Simulation summary

compound, symmetry, case, functional, remark, result
O6PtSr2Ti, "P4/mbm, #127", -, r²SCAN, -, mean atomic volume 12 Å³ per atom
CsI2NaO6, "Pm, #6", -, MACE-MPA-0+D3(BJ) (machine-learned potential), -, lowest Γ-point phonon frequency excluding acoustic modes (imaginary reported as negative) 56.37 1/cm
NiO8Pb2Pd, "Imm2, #44", -, HSE, doubtful, calculated minimum direct band gap 1.008 eV
Sn2SSe, -, sheet, WC, -, VBM depth below vacuum 4.3 eV
Au2CuIn, "P4/mmm, #123", at the lattice parameters of Ni2CuIn, DFT-LDA, doubtful, avg. Fermi velocity v_F 12.52 10⁵ m/s
CuO2Zn, "Pmmn, #59", -, r²SCAN, doubtful: it includes the strain energy of another functional's geometry, formation energy per atom -1.0 eV/atom
ErO8Rb3V2, "P-3m1, #164", +1.2% biaxial strain parallel to (11-20), r²SCAN, not the ground state, calculated bandgap energy 3.2 eV
As2BaMg2O8, "R-3, #148", -, SevenNet-0 (machine-learned potential), -, mean atomic volume 14 Å³ per atom
IrSiV, "P-62m, #189", -, r²SCAN, -, net magnetic moment μ 0.6 μB/atom
Cr3Fe, Cmcm, "-2.4% biaxial strain in the (001) plane, other dimensions held", MEAM (force field), -, total energy per atom referenced to zero strain 21.42 meV atom⁻¹; ⟨σ_∥⟩ (tension positive) -12.96 GPa
SnZn5Se2Te4, P3m1, -, PBEsol0, -, calculated minimum direct band gap 1.800 eV
CoPdZn6, "P4/mmm, #123", pressurized to 20 GPa, GGA-PBEsol, -, "near-Fermi-level density of states (DOS, window half-width ≈ 0.2 eV) 0.451 states/eV per atom"